DFT results

the reaction AlH(CH3)2* → AlH(CH3)* + CH3* on Al-terminated Al3Ti(110) precovered with 6.4 I per nm², 1.4 nm² cell
functional: RPBE//rev-vdW-DF2
remark: the layer has a lower arrangement that the search missed; the surface itself rearranges; counts from the reactant's rearranged layer; it binds differently on the clean surface; the clean surface's value is doubtful
change in apparent activation energy relative to the clean surface, both measured from the gas phase: 1.61 eV

hexagonal Ru (P6_3/mmc), random substitution of ruthenium by zinc, 12.0 defects per 100 lattice sites
functional: PBEsol
minimum interatomic distance r_min for Zn-Zn pairs: 2.59 angstrom
minimum Zn–Ru nearest-neighbor distance: 2.59 angstrom
minimum interatomic distance r_min for Ru-Ru pairs: 2.54 angstrom

a free-standing (111) film of 6 cation layers cut from monoclinic (P21/c) ZrO2, bare, doped with 2 N for O and 1 O vacancy per 49 Å² cell, dopants in the outermost cation layer
functional: r²SCAN on r²SCAN+rVV10 geometries
remark: the same calculation in r2SCAN+rVV10 missed its lab check
seg. energy w.r.t. film centre (negative = favourable): -0.531 eV per N

amorphous indium-gallium oxide (3:1 In:Ga), O atom (of those within 4 Å) whose 1s level changes most at an O vacancy (charge +2)
functional: HSE06 on r²SCAN geometries
remark: such values missed their lab check; a learned potential made the glass; some sites aren't minima in HSE06; some sites include a lasting rearrangement of the glass
unsigned ¹⁷O QCC (C_Q), avg. of 35 sites: 3.85 MHz
¹⁷O C_Q magnitude (min of 35 sites): 1.13 MHz
maximum magnitude of the ¹⁷O quadrupolar coupling constant C_Q over 35 sites: 6.37 MHz
1σ spread in the magnitude of C_Q(¹⁷O) across 35 sites: 1.41 MHz
average absolute ¹⁷O quadrupole coupling constant C_Q for the 7 sites where O is bonded to 2 In and 1 Ga: 4.93 MHz
average absolute ¹⁷O quadrupole coupling constant C_Q for the 6 sites where O is bonded to 2 In and 2 Ga: 3.32 MHz

Al2O3-covered Al0.25Ga0.75N(0001), N atom (bonded to 3 Al at 1.81 to 1.82 Å; 0.0 Å from the defect's centre; 1.3 Å into the Al0.25Ga0.75N from the interface at the N face (000-1) of Al0.25Ga0.75N) at an N dangling bond (backed by three Al) (charge -1; 1.3 Å into the Al0.25Ga0.75N from the interface at the N face (000-1) of Al0.25Ga0.75N) in a stack
functional: HSE06 ΔSCF
remark: atoms' shifts narrowly missed their lab check; one small model of the interface; the glass has partly ordered
change in the same atom's N 1s binding energy on introducing the defect: -2.88 eV

low-density a-InGaZnO4 (ρ = 5.24 g/cm³), Ga atom (bonded to 4 O; 3.53 Å from the defect) at an O vacancy with one H 2.4 Å away (charge -1; as H on metal; the missing O was bonded to 1 Ga and 2 Zn; the metals nearest to the vacant site are Zn at 1.5 Å, Ga at 1.6 Å, Zn at 1.6 Å, Zn at 3.5 Å and Ga at 3.6 Å)
functional: r2SCAN
remark: not checked against measurements; a learned potential made the glass; metals trap two of the electrons, and in HSE06 such forms are almost never as stable as charge +1; without the cell's charged background, about 0.2 eV higher per unit of positive charge; with the core hole its sign may differ
Ga 1s XPS binding energy shift (initial-state approximation) referenced to the mean of all Ga sites in the defect-free film: -0.01 eV
Ga 1s binding energy shift without final-state effects, relative to the same atom in the absence of the defect: -0.05 eV

transition state of the gas-phase oxidative addition WCp2 + HBr → WHCp2Br, on the singlet potential energy surface
functional: ωB97X-D3(BJ)
imaginary frequency ν‡ (absolute value): 601 cm^-1
sum of Hirshfeld charges on the atoms of the first reactant: -0.21 e

diamond (C), chromium on a lattice site, lowest-energy configuration for each charge state
functional: HSE06
elastic dipole P at charge 0, with Pij = P δij (positive for expansion of the host): 28.8 eV

W(110) with a (2×1) half-layer of O in threefold hollows, band of the antisymmetric W-O stretch of O bonded to Si and three W (the higher in wavenumber of 2 such; one mode per cell) at the reacting site after the step SiMe3(NMe2) → SiMe3* + NMe2*, simulation cell of 1.1 nm²
functional: r²SCAN+rVV10
remark: the product may have lower forms
average length of the stretching bonds: 2.143 angstrom
Cartesian interatomic force constant along the bond: 7.4 eV/Å²

clean Ge(001)-2×1, reaction Bi (second layer) + Ge (top layer) → Bi (top layer) + Ge (second layer) (direct exchange between the top two layers; the two bonded atoms swap places directly, with no adatom or vacancy to help), 2.56 nm² cell
functional: r²SCAN+rVV10
remark: its electronic state is in doubt
zero-point energy correction to the activation energy: -0.02 eV

a-In–Ga–Zn–O with cation ratio In:Ga:Zn = 2:1:3, In atom (bonded to 6 O; to 5 O without the defect; 3.06 Å from the defect) at interstitial H (charge -1; as a hydroxyl; nearest metals Zn at 2.5 Å, In at 2.7 Å, Zn at 2.7 Å, Zn at 2.8 Å and In at 3.1 Å)
functional: r2SCAN
remark: not checked against measurements; a learned potential made the glass; metals trap two of the electrons, and in HSE06 such forms are almost never as stable as charge +1; includes a lasting rearrangement of the glass; without the cell's charged background, about 0.2 eV higher per unit of positive charge; with the core hole its sign may differ
In 1s XPS binding energy shift (initial-state approximation) referenced to the mean of all In sites in the defect-free film: -0.18 eV
In 1s binding energy shift without final-state effects, relative to the same atom in the absence of the defect: -0.12 eV

amorphous In-Zn oxide (In:Zn = 2:1), O atom (bonded to 3 In and 1 Zn; 3.08 Å from the defect) at interstitial H (charge -1; as a hydroxyl; nearest metals Zn at 2.4 Å, Zn at 2.7 Å, Zn at 2.7 Å, In at 2.8 Å and In at 2.9 Å)
functional: LAK on r²SCAN geometries
remark: such values missed their lab check; a learned potential made the glass; it may ionize in a larger cell; metals trap two of the electrons, and in HSE06 such forms are almost never as stable as charge +1; includes a lasting rearrangement of the glass
C_Q(¹⁷O): 2.54 MHz

α-quartz SiO2, pair made of an aluminum atom occupying a silicon lattice site and a tin atom occupying a silicon lattice site, charge 0, spin 1/2, about C1 symmetry, nucleus: O with 1 Si at 1.61 Å and 1 Al at 1.71 Å, 2.52 Å from the atom with the most spin
functional: PBEsol on HSE06 geometries
remark: HSE06, which gave the structure, may spread the hole too far
¹⁷O hyperfine coupling (Axx + Ayy + Azz)/3: -13.1 MHz
electron–nuclear dipolar coupling constant T for ¹⁷O (A∥ = A_iso + 2T): -35.6 MHz
nuclear quadrupole coupling constant of ¹⁷O: 3.46 MHz
spin-up minus spin-down electron count in the atom's Voronoi cell: 0.228 electrons

amorphous form of In2O3, H atom (of a hydroxyl; nearest O at 0.971 and 2.35 Å; its O has In at 2.17 Å (which has 6 O), In at 2.21 Å (5 O), In at 2.38 Å (6 O)) at interstitial H (charge +1; as a hydroxyl; nearest metals In at 2.7 Å, In at 2.7 Å, In at 2.7 Å, In at 3.2 Å and In at 3.8 Å)
functional: HSE06 on r²SCAN geometries
remark: such values missed their lab check, which had only other elements; a learned potential made the glass; the structure isn't a minimum in HSE06
quadrupolar coupling C_Q(²H): 0.288 MHz
EFG asymmetry parameter η: 0.03

β-Si3N4(0001) with NH2 and NH coverages of 6.0 and 6.0 nm⁻², band of the bend of NH bonded to two Si (the higher in wavenumber of 2 such; 3 modes per cell) at the reacting site before the step N-H* + HfBr4 → N-HfBr3* + HBr, simulation cell of 1.5 nm²
functional: PBEsol
remark: not checked against measurements; rough, from few k-points
sum of the two in-plane components of the infrared intensity per cell: 670 km/mol

α-Al2O3(0001) bearing 15.3 bridging OH per nm² (hydroxylated), reaction O-H* + Al(OMe)3 → O-Al(OMe)2* + MeOH (first ligand exchange), simulation cell of area 1.37 nm²
functional: r²SCAN+rVV10
remark: charges from the smooth valence density
AIM charge of the reacting Al atom in the transition structure: 2.48 e